asymmetric Σ3 (22-1)/(001) tilt boundary about [1-10] in rock-salt-structured HfN
functional: r2SCAN
remark: a lower structure may exist
radius of the largest interstitial hole, to the nearest nucleus: 2.16 Å

Al-substituted m-phase Hf0.5Zr0.5O2 (P21/c) with an Al cation fraction of 6.25% and a compensating O-vacancy fraction of 1.56%, -2% biaxial strain relative to the polar phase's (111) plane, lowest-energy orientation for this phase, one Hf15Zr15Al2O63 SQS cell
functional: r2SCAN+rVV10
remark: the monoclinic phase is strongly distorted
effective coordination number of O: 3.1
mean bond length of O: 2.097 Å

MeSO3H adsorbed on amorphous Si3N4 with 4.3 NH2 and 4.3 NH per nm², molecular adsorption, coverage 0.86 nm⁻²
functional: HSE06-D3//r2SCAN+rVV10
remark: not checked against measurements; one small patch, and a learned potential made the glass; the surface is metastable, as it has a lower form; at best metastable, as a reacted form is lower in r2SCAN+rVV10
adsorption energy (negative if bound): -0.74 eV

bare W(110) surface, O atom (in CO; bonded to C, and to W of the surface) of reacted tricarbonyl(1,3-cyclohexadiene)ruthenium (split into C8H8O2Ru (on W) and CO (on W)), adsorbed at a surface density of 0.88 × 10¹⁴ per cm²
functional: r2SCAN ΔSCF on r2SCAN+rVV10 geometries
remark: its lab check passed, but had no case like this; other products may be lower
core-level O 1s binding energy (from the Fermi level, calibrated to one measured line): 531.01 eV

Si–C bond cleavage in the SiC or SiCO cluster model Si(OH)3-CH2SiH3 by HF2⁻ in aqueous solution, 1 further explicit water, etchant at 1 mol/L, associative path
functional: ωB97M-V/SMD//B3LYP-D4
remark: this method missed its lab check; with so few waters the separated reactants lie too high, so the etchant seems too reactive
Gibbs energy of the reactant complex relative to the separated reactants (25 °C): 7.3 kJ/mol
Gibbs energy of the first transition state relative to the separated reactants (Si-F forms, 25 °C): 53.5 kJ/mol
Gibbs energy of the intermediate relative to the separated reactants (adduct, 25 °C): 43.4 kJ/mol
Gibbs energy of the second transition state relative to the separated reactants (Si-C breaks and H transfer, 25 °C): 135.0 kJ/mol
Gibbs energy of the product complex relative to the separated reactants (25 °C): -72.0 kJ/mol

gas-phase ion-pair formation e⁻ + WCl5(OEt) → WCl5⁻ + OEt⁺ (rearranged) + e⁻
functional: PBE0-D3(BJ)//ωB97X-D3(BJ)
remark: not checked against measurements
thermochemical threshold energy at 0 K: 5.82 eV

gaseous Ge(SiCl3)Cl3, name: trichloro(trichlorosilyl)germane
functional: binary-encounter-Bethe (BEB) theory on Hartree-Fock orbitals with an ωB97M-V threshold
remark: not checked against measurements
total electron-impact ionization cross section at 12 eV: 0.177 Å²
total electron-impact ionization cross section at 15 eV: 1.80 Å²
total electron-impact ionization cross section at 20 eV: 7.24 Å²
total electron-impact ionization cross section at 30 eV: 14.9 Å²
total electron-impact ionization cross section at 50 eV: 21.1 Å²
total electron-impact ionization cross section at 70 eV: 22.3 Å²

melt-quenched amorphous InGaZnO4 (quench rate 3 K/ps), O atom (bonded to 1 Ga and 3 Zn; 3.97 Å from the defect) at interstitial H (charge -1; as H on metal; nearest metals Zn at 1.8 Å, In at 1.9 Å, Zn at 2.5 Å, In at 3.4 Å and Zn at 3.5 Å)
functional: r2SCAN
remark: such values missed their lab check; a learned potential made the glass; usually not the lowest form at this charge; includes a lasting rearrangement of the glass
quadrupole coupling C_Q of ¹⁷O: 2.13 MHz
field-gradient asymmetry η: 0.42

[Ga(C3H4N2)(H2O)5]^3+ + C3H4N2 <=> [Ga(C3H4N2)2(H2O)4]^3+ + H2O (aqueous), ligand, in any protonation state: pyrazole
functional: PBE0-D3(BJ)/SMD//B3LYP-D4 with 12 explicit outer waters
remark: the same calculation in ωB97M-V/SMD missed its lab check; the method's mean absolute error on like measurements is 2.2 log units
log10 of the binding constant at 25 °C: 3.0

Pca2₁ Hf0.5Zr0.5O2 with 6.25% Ti on the cation sites, (001) epitaxial film, biaxial strain of +2%, alloy modelled by one Hf15Zr15Ti2O64 SQS, spatially uniform switching where the spacer layers turn polar and the polar layers turn into spacers
functional: r2SCAN+rVV10
mean travel of the anions relative to the cations: 0.486 Å
effective charge of an anion over its travel: -1.87 e

the gas-phase oxidative addition Pt(CH3)2(cod) + H2 → PtH2(CH3)2(cod), cod: 1,5-cyclooctadiene
functional: ωB97X-D3(BJ)
Hirshfeld charge on the Pt in the first reactant: 0.36 e
H-H distance (reacting bond in the second reactant): 0.76 Å
H-H Mayer bond order (reacting bond in the second reactant): 1.00

second intermediate species formed as HF splits the tantalum–oxygen bond of TaO(OH)2-OTaO(OH)2 (a cluster mimicking Ta2O5) in aqueous solution, 3 further explicit waters, etchant at 1 mol/L, a path on which the metal first binds the new group; at this point: with the bond whole and a new group other than water on the metal
functional: ωB97M-V/SMD//B3LYP-D4
Ta-O Wiberg bond order (bond to the leaving group): 0.45
intrinsic atomic orbital charge on the central Ta: 1.96 e
intrinsic atomic orbital charge on the leaving O: -0.81 e
Ta-F Wiberg bond order (new bond): 0.61

dissociative attachment process e + HfF3Cl → F⁻ + HfF2Cl in the gas phase
functional: r2SCAN-D4//ωB97X-D3(BJ)
remark: not checked against measurements
thermochemical threshold energy at 0 K: 3.61 eV

reaction Rh(Me-amd)* → Rh(CH3NC(CH3)NCH2)* + H* on Rh(111), Me-amd: N,N'-dimethylacetamidinate
functional: rev-vdW-DF2
remark: this method puts whole depositions too far uphill
reaction energy (each species adsorbed separately): -0.37 eV

indium zinc oxide (amorphous, 1 In per 3 Zn), O atom (bonded to 3 Zn; to 4 Zn without the defect; 1.59 Å from the defect) at interstitial H (charge +1; as a hydroxyl; nearest metals Zn at 2.3 Å, In at 2.5 Å, Zn at 2.7 Å, Zn at 2.7 Å and Zn at 2.8 Å)
functional: HSE06 on r2SCAN geometries
remark: such values missed their lab check; a learned potential made the glass; includes a lasting rearrangement of the glass; the sign means little, as η is near 1
quadrupole coupling C_Q of ¹⁷O: 1.96 MHz

gaseous PdOCl, name: chlorooxopalladium
functional: ωB97M-V//ωB97X-D3(BJ)
change in the anion's energy on relaxing from the neutral's geometry: -0.07 eV

breakdown of Ir(CH2CHCH2)(CO)2 already adsorbed on iridium (211) into Ir(CO)2* and CH2CHCH2*
functional: RPBE//rev-vdW-DF2
remark: this method puts whole depositions too far uphill
reaction energy (each species adsorbed separately): -0.91 eV

TiAs2 (Pnnm), r²SCAN geometry, c < a < b setting
functional: HSE06 + Boltzmann transport with a constant mean free path
remark: not checked against measurements
transverse orbital magnetoresistance Δρ/ρ (averaged over three axes, with field times mean free path at 100 T nm): 3.1 %
transverse orbital magnetoresistance Δρ/ρ (averaged over three axes, with field times mean free path at 1000 T nm): 84 %
longitudinal orbital magnetoresistance Δρ/ρ (averaged over three axes, with field times mean free path at 100 T nm): 1.1 %
longitudinal orbital magnetoresistance Δρ/ρ (averaged over three axes, with field times mean free path at 1000 T nm): 15 %

two-atom system of uncharged P and Cl in free space, lowest-energy state found, with respect to the isolated atoms
functional: scalar-relativistic PBE0
remark: not checked against measurements
interaction energy (0.15 Å apart): 9223.1 eV
interaction energy (0.2 Å apart): 5320.2 eV
interaction energy (0.25 Å apart): 3344.6 eV
interaction energy (0.3 Å apart): 2270.4 eV
interaction energy (0.35 Å apart): 1650.2 eV
interaction energy (0.4 Å apart): 1201.1 eV

OH-terminated α-Al2O3(0001) with 15.3 bridging OH nm⁻², band of the Hf-O stretch of O bonded to C and Hf (mixed with the motion of the slab's own bonds; one mode per cell) at the reacting site after the step O-H* + Hf(OMe)4 → O-Hf(OMe)3* + MeOH, 1.4 nm² supercell
functional: PBEsol
remark: such values missed their lab check in r2SCAN+rVV10; the product may have lower forms; less sure, as it couples to atoms that were held
harmonic wavenumber: 438 cm-1

a 2-atom Sn cluster on TiN(111), with a full layer of NH in the places of the next N, unreacted with the surface
functional: r2SCAN+rVV10
remark: this method missed its lab check; an idealized termination
energy of the heaped or upright form less the flat-lying form: 0.58 eV

4H-SiC (P63mc) with N on 2.78% of the Si sites (1.3×10²¹ cm⁻³), periodic array of neutral dopants, site beside 4 C (quasi-cubic), at the undoped r2SCAN lattice, site symmetry m, no spin-orbit coupling
functional: TASK on r2SCAN geometries
remark: not checked against measurements; another form is close in energy, and other methods may prefer it; one dopant per cell can't show mixed charge states
number of free carriers per dopant in the host's bands: 0.00

wet-chemical oxidation of the Ge-H bond in a Ge(SiH3)2F-H cluster representing SiGe by aqueous HO2⁻, explicit solvation by 3 extra waters, 1 molar etchant, oxidation in more than one elementary step
functional: LC-ωPBE-D3(BJ)/SMD//B3LYP-D4
remark: this method missed its lab check; ωB97M-V's barriers for Ge and SiGe are far above those from measured etch rates
Gibbs energy barrier at 25 °C (largest rise from the reactants or any minimum reached first): 139.2 kJ/mol
log10 of the Eyring rate per bond in s⁻¹ (25 °C, 1 mol/L of etchant): -11.6

wz-GaN:Ca,Si with 8.33% Ca and 8.33% Si as percentages of all cation sites, (0001) film, εxx = εyy = -2%, single SQS cell (Ga40Ca4Si4N48), single ferroelectric domain
functional: r2SCAN+rVV10
remark: not checked against measurements
piezoelectric constant e33: 0.48 C/m²
piezoelectric constant e31: -0.56 C/m²
piezoelectric constant e15: -0.48 C/m²
piezoelectric constant e31,f of a clamped film: -0.70 C/m²